Simulation summary

Q: What does r2SCAN give for monoclinic (P21/c) HfO2 with Lu on 6.25% of the cation sites and compensating vacancies on 1.56% of the O sites (clamped to the polar phase's (111) plane at 0% biaxial strain, in its own lowest orientation, one quasi-random Hf30Lu2O63 cell) (remark: not checked against measurements; the monoclinic phase is strongly distorted)?
A: The shortest axis of the pseudocubic unit cell is 5.075 angstrom, the middle pseudocubic lattice parameter is 5.182 angstrom and the longest pseudocubic lattice parameter is 5.406 angstrom.

Q: What does HSE06 give for scandium and hydrogen co-doped monoclinic Hf₀.₅Zr₀.₅O₂ (P21/c) with cation-site and anion-site dopant fractions of 6.25% and 3.12% respectively (unstressed, disorder represented by a single Hf₁₅Zr₁₅Sc₂O₆₂H₂ quasirandom cell) (remark: not checked against measurements)?
A: The shortest axis of the pseudocubic unit cell is 5.140 angstrom, the middle pseudocubic lattice parameter is 5.174 angstrom and the longest pseudocubic lattice parameter is 5.306 angstrom.

Q: What does r2SCAN give for polar orthorhombic ZrO₂ (space group 29) with cation-site Ga at 6.25% and compensating O vacancies on 1.56% of the O sublattice (coherent with the (111) plane of the polar phase at +2% biaxial strain, in its own most stable orientation, one SQS supercell (Zr₃₀Ga₂O₆₃)) (remark: not checked against measurements)?
A: The shortest axis of the pseudocubic unit cell is 5.098 angstrom, the middle pseudocubic lattice parameter is 5.111 angstrom and the longest pseudocubic lattice parameter is 5.325 angstrom.

Q: What does PBEsol give for monoclinic (P21/c) ZrO2 with Sc on 12.5% of the cation sites and compensating vacancies on 3.12% of the O sites (clamped to the polar phase's (001) plane at -2% biaxial strain, in its own lowest orientation, one quasi-random Zr28Sc4O62 cell) (remark: not checked against measurements)?
A: The shortest axis of the pseudocubic unit cell is 4.952 angstrom, the middle pseudocubic lattice parameter is 5.114 angstrom and the longest pseudocubic lattice parameter is 5.381 angstrom.

Q: What does LDA give for tetragonal (P42/nmc) HfO2 with Al on 12.5% of the cation sites and W on 6.25% of the cation sites (stress-free, one quasi-random Hf26Al4W2O64 cell) (remark: not checked against measurements; the tetragonal cell is distorted, and is tetragonal only on average)?
A: The shortest axis of the pseudocubic unit cell is 4.968 angstrom, the middle pseudocubic lattice parameter is 4.984 angstrom and the longest pseudocubic lattice parameter is 5.128 angstrom.

Q: What does r²SCAN+rVV10 give for Na-doped m-HfO₂ (P21/c), 6.25 cat% Na, with 4.69% compensating O vacancies (unstressed, disorder represented by a single Hf₃₀Na₂O₆₁ quasirandom cell) (remark: not checked against measurements)?
A: The shortest axis of the pseudocubic unit cell is 5.108 angstrom, the middle pseudocubic lattice parameter is 5.171 angstrom and the longest pseudocubic lattice parameter is 5.287 angstrom.

Task: estimate the r2SCAN result for m-ZrO₂ (P21/c) with 1.56% S on the anion sublattice (fully relaxed Zr₃₂O₆₃S supercell) (remark: not checked against measurements).
Answer: shortest axis of the pseudocubic unit cell 5.156 angstrom, middle pseudocubic lattice parameter 5.266 angstrom and longest pseudocubic lattice parameter 5.294 angstrom

Task: estimate the LDA result for polar orthorhombic (Pca21) HfO2 with La on 6.25% of the cation sites and compensating vacancies on 1.56% of the O sites (clamped to the polar phase's (111) plane at 0% biaxial strain, in its own lowest orientation, one quasi-random Hf30La2O63 cell) (remark: not checked against measurements).
Answer: shortest axis of the pseudocubic unit cell 5.004 angstrom, middle pseudocubic lattice parameter 5.048 angstrom and longest pseudocubic lattice parameter 5.207 angstrom

Q: What does PBEsol give for polar orthorhombic Hf₀.₅Zr₀.₅O₂ (space group 29) with cation-site Gd at 12.5% and compensating O vacancies on 3.12% of the O sublattice (coherent with the (111) plane of the polar phase at 0% biaxial strain, in its own most stable orientation, one SQS supercell (Hf₁₄Zr₁₄Gd₄O₆₂)) (remark: not checked against measurements)?
A: The shortest axis of the pseudocubic unit cell is 5.088 angstrom, the middle pseudocubic lattice parameter is 5.136 angstrom and the longest pseudocubic lattice parameter is 5.251 angstrom.

Task: estimate the PBEsol result for polar orthorhombic Hf₀.₅Zr₀.₅O₂ (space group 29) with cation-site La at 12.5% and compensating O vacancies on 3.12% of the O sublattice (coherent with the (111) plane of the polar phase at 0% biaxial strain, in its own most stable orientation, one SQS supercell (Hf₁₄Zr₁₄La₄O₆₂)) (remark: not checked against measurements).
Answer: shortest axis of the pseudocubic unit cell 5.121 angstrom, middle pseudocubic lattice parameter 5.161 angstrom and longest pseudocubic lattice parameter 5.265 angstrom

Task: estimate the LDA result for polar orthorhombic ZrO₂ (space group 29) with cation-site Ba at 6.25% and compensating O vacancies on 3.12% of the O sublattice (coherent with the (111) plane of the polar phase at 0% biaxial strain, in its own most stable orientation, one SQS supercell (Zr₃₀Ba₂O₆₂)) (remark: not checked against measurements).
Answer: shortest axis of the pseudocubic unit cell 5.008 angstrom, middle pseudocubic lattice parameter 5.084 angstrom and longest pseudocubic lattice parameter 5.256 angstrom

Task: estimate the r2SCAN result for erbium-doped Hf₀.₅Zr₀.₅O₂, antipolar orthorhombic phase (Pbca), 6.25% of cation sites doped, 1.56% of oxygen sites vacant as compensation (coherent with the (001) plane of the polar phase at 0% biaxial strain, in its own most stable orientation, one SQS supercell (Hf₁₅Zr₁₅Er₂O₆₃)) (remark: not checked against measurements).
Answer: shortest axis of the pseudocubic unit cell 5.065 angstrom, middle pseudocubic lattice parameter 5.094 angstrom and longest pseudocubic lattice parameter 5.277 angstrom

Task: estimate the r²SCAN+rVV10 result for Mg/Nb-codoped ZrO₂ in the antipolar Pbca phase, 6.25 cation% Mg and 12.5 cation% Nb (unstressed, disorder represented by a single Zr₂₆Nb₄Mg₂O₆₄ quasirandom cell) (remark: not checked against measurements).
Answer: shortest axis of the pseudocubic unit cell 5.003 angstrom, middle pseudocubic lattice parameter 5.061 angstrom and longest pseudocubic lattice parameter 5.231 angstrom

Q: What does r2SCAN give for polar orthorhombic ZrO₂ (space group 29) with cation-site Er at 6.25% and compensating O vacancies on 1.56% of the O sublattice (coherent with the (111) plane of the polar phase at +2% biaxial strain, in its own most stable orientation, one SQS supercell (Zr₃₀Er₂O₆₃)) (remark: not checked against measurements)?
A: The shortest axis of the pseudocubic unit cell is 5.129 angstrom, the middle pseudocubic lattice parameter is 5.155 angstrom and the longest pseudocubic lattice parameter is 5.335 angstrom.

Q: What does r²SCAN+rVV10 give for Mg/Ta-codoped ZrO₂ in the antipolar Pbca phase, 6.25 cation% Mg and 12.5 cation% Ta (unstressed, disorder represented by a single Zr₂₆Ta₄Mg₂O₆₄ quasirandom cell) (remark: not checked against measurements)?
A: The shortest axis of the pseudocubic unit cell is 5.004 angstrom, the middle pseudocubic lattice parameter is 5.059 angstrom and the longest pseudocubic lattice parameter is 5.230 angstrom.

Task: estimate the PBEsol result for beryllium-doped Hf₀.₅Zr₀.₅O₂, antipolar orthorhombic phase (Pbca), 3.12% of cation sites doped, 1.56% of oxygen sites vacant as compensation (coherent with the (001) plane of the polar phase at -2% biaxial strain, in its own most stable orientation, one SQS supercell (Zr₁₆Hf₁₅BeO₆₃)) (remark: not checked against measurements).
Answer: shortest axis of the pseudocubic unit cell 4.932 angstrom, middle pseudocubic lattice parameter 5.132 angstrom and longest pseudocubic lattice parameter 5.246 angstrom

Q: What does PBEsol give for strontium-doped Hf₀.₇₅Zr₀.₂₅O₂, antipolar orthorhombic phase (Pbca), 6.25% of cation sites doped, 3.12% of oxygen sites vacant as compensation (unstressed, disorder represented by a single Hf₂₃Zr₇Sr₂O₆₂ quasirandom cell) (remark: not checked against measurements)?
A: The shortest axis of the pseudocubic unit cell is 5.002 angstrom, the middle pseudocubic lattice parameter is 5.101 angstrom and the longest pseudocubic lattice parameter is 5.254 angstrom.

Task: estimate the PBEsol result for yttrium-doped ZrO₂, antipolar orthorhombic phase (Pbca), 12.5% of cation sites doped, 3.12% of oxygen sites vacant as compensation (coherent with the (001) plane of the polar phase at 0% biaxial strain, in its own most stable orientation, one SQS supercell (Zr₂₈Y₄O₆₂)) (remark: not checked against measurements).
Answer: shortest axis of the pseudocubic unit cell 5.084 angstrom, middle pseudocubic lattice parameter 5.090 angstrom and longest pseudocubic lattice parameter 5.268 angstrom

Task: estimate the r²SCAN+rVV10 result for polar orthorhombic Hf₀.₅Zr₀.₅O₂ (space group 29) with cation-site Mg at 6.25% and compensating O vacancies on 3.12% of the O sublattice (coherent with the (111) plane of the polar phase at -2% biaxial strain, in its own most stable orientation, one SQS supercell (Hf₁₅Zr₁₅Mg₂O₆₂)) (remark: not checked against measurements).
Answer: shortest axis of the pseudocubic unit cell 5.020 angstrom, middle pseudocubic lattice parameter 5.038 angstrom and longest pseudocubic lattice parameter 5.188 angstrom

Q: What does r2SCAN give for tin-doped ZrO₂ in the polar Pca2_1 phase, Sn on 6.25% of cation sites (coherent with the (111) plane of the polar phase at 0% biaxial strain, in its own most stable orientation, one SQS supercell (Zr₃₀Sn₂O₆₄)) (remark: not checked against measurements)?
A: The shortest axis of the pseudocubic unit cell is 5.064 angstrom, the middle pseudocubic lattice parameter is 5.095 angstrom and the longest pseudocubic lattice parameter is 5.300 angstrom.

Q: What does LDA give for antipolar Pbca-Hf₀.₇₅Zr₀.₂₅O₂ with 3.12% of the host cations replaced by titanium (unstressed, disorder represented by a single Hf₂₃Zr₈TiO₆₄ quasirandom cell) (remark: not checked against measurements)?
A: The shortest axis of the pseudocubic unit cell is 4.949 angstrom, the middle pseudocubic lattice parameter is 5.001 angstrom and the longest pseudocubic lattice parameter is 5.177 angstrom.

Task: estimate the r²SCAN+rVV10 result for tetragonal (P42/nmc) Hf₀.₂₅Zr₀.₇₅O₂:Y with Y at a cation-site fraction of 6.25% and compensating V_O at an O-site fraction of 1.56% (unstressed, disorder represented by a single Zr₂₃Hf₇Y₂O₆₃ quasirandom cell).
Answer: shortest axis of the pseudocubic unit cell 5.089 angstrom, middle pseudocubic lattice parameter 5.096 angstrom and longest pseudocubic lattice parameter 5.176 angstrom

Q: What does r²SCAN+rVV10 give for terbium-doped Hf₀.₅Zr₀.₅O₂, antipolar orthorhombic phase (Pbca), 18.8% of cation sites doped, 4.69% of oxygen sites vacant as compensation (unstressed, disorder represented by a single Hf₁₃Zr₁₃Tb₆O₆₁ quasirandom cell) (remark: not checked against measurements; the antipolar phase is strongly distorted; a more distorted form of the stress-free antipolar phase is lower)?
A: The shortest axis of the pseudocubic unit cell is 5.116 angstrom, the middle pseudocubic lattice parameter is 5.143 angstrom and the longest pseudocubic lattice parameter is 5.231 angstrom.

Q: What does HSE06 give for (Sc, V) co-doped monoclinic HfO₂ (P21/c) with 3.12% Sc and 3.12% V on the cation sites (unstressed, disorder represented by a single Hf₃₀ScVO₆₄ quasirandom cell) (remark: not checked against measurements)?
A: The shortest axis of the pseudocubic unit cell is 5.119 angstrom, the middle pseudocubic lattice parameter is 5.151 angstrom and the longest pseudocubic lattice parameter is 5.317 angstrom.

Task: estimate the PBEsol result for yttrium and molybdenum co-doped tetragonal-phase ZrO₂ (P42/nmc), at 6.25% and 3.12% of cation sites, respectively (unstressed, disorder represented by a single Zr₂₉Y₂MoO₆₄ quasirandom cell) (remark: not checked against measurements).
Answer: shortest axis of the pseudocubic unit cell 5.083 angstrom, middle pseudocubic lattice parameter 5.108 angstrom and longest pseudocubic lattice parameter 5.160 angstrom

Q: What does r2SCAN give for Y/V-codoped HfO₂ in the antipolar Pbca phase, 9.38 cation% Y and 9.38 cation% V (unstressed, disorder represented by a single Hf₂₆Y₃V₃O₆₄ quasirandom cell) (remark: not checked against measurements)?
A: The shortest axis of the pseudocubic unit cell is 5.002 angstrom, the middle pseudocubic lattice parameter is 5.069 angstrom and the longest pseudocubic lattice parameter is 5.226 angstrom.

Q: What does LDA give for yttrium and tungsten co-doped tetragonal-phase Hf₀.₅Zr₀.₅O₂ (P42/nmc), at 12.5% and 6.25% of cation sites, respectively (unstressed, disorder represented by a single Hf₁₃Zr₁₃Y₄W₂O₆₄ quasirandom cell) (remark: not checked against measurements; the tetragonal cell is distorted, and is tetragonal only on average)?
A: The shortest axis of the pseudocubic unit cell is 5.048 angstrom, the middle pseudocubic lattice parameter is 5.074 angstrom and the longest pseudocubic lattice parameter is 5.142 angstrom.

Q: What does r²SCAN+rVV10 give for antipolar orthorhombic (Pbca) Hf0.5Zr0.5O2 with Si on 3.12% of the cation sites and uncompensated vacancies on 3.12% of the O sites (stress-free, one quasi-random Zr16Hf15SiO62 cell) (remark: not checked against measurements; an electronic state is unsure)?
A: The shortest axis of the pseudocubic unit cell is 5.009 angstrom, the middle pseudocubic lattice parameter is 5.036 angstrom and the longest pseudocubic lattice parameter is 5.244 angstrom.

Task: estimate the LDA result for antipolar orthorhombic (Pbca) HfO2 with In on 6.25% of the cation sites and compensating vacancies on 1.56% of the O sites (clamped to the polar phase's (111) plane at +2% biaxial strain, in its own lowest orientation, one quasi-random Hf30In2O63 cell) (remark: not checked against measurements).
Answer: shortest axis of the pseudocubic unit cell 5.019 angstrom, middle pseudocubic lattice parameter 5.037 angstrom and longest pseudocubic lattice parameter 5.222 angstrom

Task: estimate the LDA result for monoclinic (P21/c) ZrO2 with N on 1.56% of the anion sites and H on 1.56% of the anion sites (stress-free, Zr32O62NH cell) (remark: not checked against measurements).
Answer: shortest axis of the pseudocubic unit cell 5.093 angstrom, middle pseudocubic lattice parameter 5.173 angstrom and longest pseudocubic lattice parameter 5.251 angstrom

Task: estimate the PBEsol result for scandium-doped o-HfO₂ (Pbcn), dopant content 6.25% of cation sites, compensating oxygen-vacancy content 1.56% of oxygen sites (coherent with the (001) plane of the polar phase at -1% biaxial strain, in its own most stable orientation, one SQS supercell (Hf₃₀Sc₂O₆₃)) (remark: not checked against measurements).
Answer: shortest axis of the pseudocubic unit cell 4.967 angstrom, middle pseudocubic lattice parameter 5.169 angstrom and longest pseudocubic lattice parameter 5.640 angstrom

Task: estimate the LDA result for polar orthorhombic ZrO₂ (space group 29) with cation-site La at 6.25% and compensating O vacancies on 1.56% of the O sublattice (coherent with the (001) plane of the polar phase at +2% biaxial strain, in its own most stable orientation, one SQS supercell (Zr₃₀La₂O₆₃)) (remark: not checked against measurements).
Answer: shortest axis of the pseudocubic unit cell 4.977 angstrom, middle pseudocubic lattice parameter 5.142 angstrom and longest pseudocubic lattice parameter 5.344 angstrom